Simulation summary

## Pd2PtSc3Sn3 [P-6]
TM results
remark: doubtful: it includes the strain energy of another functional's geometry
energy of mixing from ScPtSn and ScPdSn in the P-62m structure: -4.815 meV/atom